Calculated properties

compound	symmetry	system	theory	remark	result
hcp cobalt	-	complex of a substitutional Pd impurity and a vacancy, ground-state configuration along the migration path	RPBE	a rival form or path lies close; this method missed its lab check	defect relaxation volume 2.1 Å3
anatase (titanium dioxide)	-	Pt interstitial, ground-state configuration along the migration path	r2SCAN	not checked against measurements	charge-state +2 relaxation volume, Fermi level pinned to the valence band edge 11.1 Å3; trace of the relaxation volume tensor for q = +2, EF at the CBM 10.0 Å3
diamond-cubic Ge	Fd-3m	Mo on Ge's site, in its lowest form at each charge	r2SCAN	-	relaxation volume of the defect with charge 0 5.0 Å3; slope of the defect formation energy versus biaxial strain in the (001) plane (tensile positive) for charge state 0 -29 meV/%; ∂E_form/∂ε for [110] uniaxial loading with free lateral relaxation, tensile strain positive, charge 0 -14 meV/%
monoclinic HfO2	P21/c	Sr on Hf's site next to Ta on Hf's site, in its lowest form at each charge	r2SCAN	not checked against measurements	charge-state -2 relaxation volume, Fermi level pinned to the valence band edge 13.0 Å3; trace of the relaxation volume tensor for q = -2, EF at the CBM 11.3 Å3
alpha-quartz germanium dioxide	P3121, no. 152	complex of Ge-site P and Ge-site Y, most stable configuration of each charge state	DD-r²SCAN	not checked against measurements	relaxation volume of the defect with charge 0 16.5 Å3; slope of the defect formation energy versus biaxial strain in the (001) plane (tensile positive) for charge state 0 -67 meV/%; dE_f/dε for uniaxial stress ∥ [100] (ε > 0 in tension, q = 0, min. over orientations) -63 meV/%; strain derivative of the defect formation energy for uniaxial stress along [100] (tensile strain positive), charge state 0, maximum over defect orientations 46 meV/%
beta-gallium oxide	-	complex of Ga-site Mg and a Ga interstitial, most stable configuration of each charge state	HSE06	not checked against measurements	charge-state +2 relaxation volume, Fermi level pinned to the valence band edge 11.3 Å3; trace of the relaxation volume tensor for q = +2, EF at the CBM 26.2 Å3; slope of defect formation energy vs. (001) biaxial tensile strain, charge state +2, Fermi level at VBM -58 meV/%; strain derivative of the defect formation energy under uniaxial tension along [100], charge state +2, Fermi level at the VBM -58 meV/%
wurtzite ZnO	P63mc	Sc on Zn's site next to a vacancy of Zn, in the lowest form on its migration path	r2SCAN	a rival form or path lies close; not checked against measurements	charge-state -1 relaxation volume, Fermi level pinned to the valence band edge -0.1 Å3; trace of the relaxation volume tensor for q = -1, EF at the CBM -1.7 Å3
silicon (Si)	-	complex of a substitutional S impurity and a H interstitial, most stable configuration of each charge state	DD-r²SCAN	-	charge-state +1 relaxation volume, Fermi level pinned to the valence band edge 5.2 Å3; trace of the relaxation volume tensor for q = +1, EF at the CBM 2.5 Å3; slope of defect formation energy vs. (001) biaxial tensile strain, charge state +1, Fermi level at VBM -41 meV/%; strain sensitivity of the defect formation energy under [110] uniaxial tensile stress, signed minimum over orientations (q = +1, Fermi level at VBM) -43 meV/%; upper limit over orientations of the formation energy vs. tensile strain slope, uniaxial stress along [110], charge +1, Fermi energy at the valence band edge 5 meV/%
monoclinic zirconia	P21/c, no. 14	complex of O-site C and Zr-site Y, most stable configuration of each charge state	HSE06	not checked against measurements	charge-state +3 relaxation volume, Fermi level pinned to the valence band edge 13.8 Å3; trace of the relaxation volume tensor for q = +3, EF at the CBM 12.0 Å3; slope of defect formation energy vs. (001) biaxial tensile strain, charge state +3, Fermi level at VBM -72 meV/%; strain derivative of the defect formation energy under uniaxial tension along [100], charge state +3, Fermi level at the VBM -66 meV/%
4H-silicon carbide	P63mc, no. 186	complex of C on the Si site and Si-site Mg, most stable configuration of each charge state	DD-r²SCAN	not checked against measurements	charge-state -1 relaxation volume, Fermi level pinned to the valence band edge -2.2 Å3; trace of the relaxation volume tensor for q = -1, EF at the CBM -2.7 Å3; slope of defect formation energy vs. (001) biaxial tensile strain, charge state -1, Fermi level at VBM 80 meV/%; strain sensitivity of the defect formation energy under [100] uniaxial tensile stress, signed minimum over orientations (q = -1, Fermi level at VBM) 11 meV/%; upper limit over orientations of the formation energy vs. tensile strain slope, uniaxial stress along [100], charge -1, Fermi energy at the valence band edge 58 meV/%
gallium nitride (GaN)	-	complex of Ga-site Mn and N-site O, most stable configuration of each charge state	r2SCAN	the pair may not be bound; not checked against measurements	charge-state +2 relaxation volume, Fermi level pinned to the valence band edge 1.9 Å3; trace of the relaxation volume tensor for q = +2, EF at the CBM 13.3 Å3; slope of defect formation energy vs. (001) biaxial tensile strain, charge state +2, Fermi level at VBM -129 meV/%; strain sensitivity of the defect formation energy under [100] uniaxial tensile stress, signed minimum over orientations (q = +2, Fermi level at VBM) -62 meV/%; upper limit over orientations of the formation energy vs. tensile strain slope, uniaxial stress along [100], charge +2, Fermi energy at the valence band edge -8 meV/%
zinc selenide (ZnSe)	-	Zn-site Ag, most stable configuration of each charge state	HSE06	not checked against measurements	relaxation volume of the defect with charge 0 6.6 Å3; biaxial strain coefficient of the defect formation energy ((001) plane, tensile positive), lowest value over all orientations, charge state 0 -71 meV/%; upper bound over defect orientations of the formation energy change per unit tensile biaxial strain in the (001) plane, defect charge 0 3 meV/%; dE_f/dε for uniaxial stress ∥ [110] (ε > 0 in tension, q = 0, min. over orientations) -36 meV/%; strain derivative of the defect formation energy for uniaxial stress along [110] (tensile strain positive), charge state 0, maximum over defect orientations 2 meV/%
gallium phosphide (GaP)	-	Mn interstitial, ground-state configuration along the migration path	HSE06	not checked against measurements	charge-state +2 relaxation volume, Fermi level pinned to the valence band edge 17.4 Å3; trace of the relaxation volume tensor for q = +2, EF at the CBM 11.0 Å3
HfZrO4	Pc	Al on Hf's site next to Ti on Hf's site, an ordered alloy, in its lowest form at each charge	r2SCAN	not checked against measurements	charge-state -2 relaxation volume, Fermi level pinned to the valence band edge -0.2 Å3; trace of the relaxation volume tensor for q = -2, EF at the CBM -4.3 Å3
alpha-alumina	R-3c, no. 167	complex of Al-site Ca and Al-site Zr, most stable configuration of each charge state	HSE06	not checked against measurements	charge-state -1 relaxation volume, Fermi level pinned to the valence band edge 25.1 Å3; trace of the relaxation volume tensor for q = -1, EF at the CBM 16.9 Å3
cuprous oxide (Cu2O)	Pn-3m, no. 224	complex of Cu-site Zn and a H interstitial, most stable configuration of each charge state	DD-r²SCAN	not checked against measurements	charge-state -1 relaxation volume, Fermi level pinned to the valence band edge -5.3 Å3; trace of the relaxation volume tensor for q = -1, EF at the CBM -8.7 Å3
α-quartz silica	-	complex of Si-site P and O-site S, most stable configuration of each charge state	r2SCAN	not checked against measurements	charge-state +1 relaxation volume, Fermi level pinned to the valence band edge 9.5 Å3; trace of the relaxation volume tensor for q = +1, EF at the CBM 24.4 Å3; slope of defect formation energy vs. (001) biaxial tensile strain, charge state +1, Fermi level at VBM -37 meV/%; strain sensitivity of the defect formation energy under [100] uniaxial tensile stress, signed minimum over orientations (q = +1, Fermi level at VBM) -38 meV/%; upper limit over orientations of the formation energy vs. tensile strain slope, uniaxial stress along [100], charge +1, Fermi energy at the valence band edge 12 meV/%
wurtzite AlN	P63mc	Be on Al's site next to a vacancy of N, in its lowest form at each charge	HSE06	not checked against measurements	charge-state +1 relaxation volume, Fermi level pinned to the valence band edge -1.1 Å3; trace of the relaxation volume tensor for q = +1, EF at the CBM 5.9 Å3; slope of defect formation energy vs. (001) biaxial tensile strain, charge state +1, Fermi level at VBM 91 meV/%; strain sensitivity of the defect formation energy under [100] uniaxial tensile stress, signed minimum over orientations (q = +1, Fermi level at VBM) 14 meV/%; upper limit over orientations of the formation energy vs. tensile strain slope, uniaxial stress along [100], charge +1, Fermi energy at the valence band edge 69 meV/%
ZrAl	Cmcm	Cl at a vacancy of Al near Al on Zr's site	r2SCAN	may depend on the cell's size	Ω_rel (supercell size: 192 sites) -5.2 Å3; d_min(defect–Zr) 2.47 Å
rutile tin dioxide	-	complex of O-site F and Sn-site Zn, most stable configuration of each charge state	HSEsol	not checked against measurements	charge-state -1 relaxation volume, Fermi level pinned to the valence band edge 1.4 Å3; trace of the relaxation volume tensor for q = -1, EF at the CBM -7.1 Å3; slope of defect formation energy vs. (001) biaxial tensile strain, charge state -1, Fermi level at VBM -40 meV/%; strain derivative of the defect formation energy under uniaxial tension along [100], charge state -1, Fermi level at the VBM -8 meV/%
molybdenum mononitride (MoN)	Pnma, no. 62	He_{i} diffusion, at the top of the highest barrier on the 3D diffusion pathway, 2 N and 2 Mo neighboring He	r2SCAN	rough, from a coarse k-mesh	defect relaxation volume 8.5 Å3
alpha-calcium fluoride	-	complex of Ca-site La and a F vacancy defect, most stable configuration of each charge state	r2SCAN	not checked against measurements	charge-state +1 relaxation volume, Fermi level pinned to the valence band edge 10.5 Å3; trace of the relaxation volume tensor for q = +1, EF at the CBM 21.2 Å3
rhombohedral lanthanum aluminate	-	Si interstitial, ground-state configuration along the migration path	HSE06	rough, as the host's stress is far from linear; depends on the cell's size; a rival form or path lies close; not checked against measurements	charge-state +4 relaxation volume, Fermi level pinned to the valence band edge 27.9 Å3; trace of the relaxation volume tensor for q = +4, EF at the CBM 22.1 Å3
gallium arsenide (GaAs)	-	complex of As-site Si and a H interstitial, most stable configuration of each charge state	r2SCAN	-	relaxation volume of the defect with charge 0 9.0 Å3; slope of the defect formation energy versus biaxial strain in the (001) plane (tensile positive) for charge state 0 -47 meV/%; dE_f/dε for uniaxial stress ∥ [110] (ε > 0 in tension, q = 0, min. over orientations) -33 meV/%; strain derivative of the defect formation energy for uniaxial stress along [110] (tensile strain positive), charge state 0, maximum over defect orientations -13 meV/%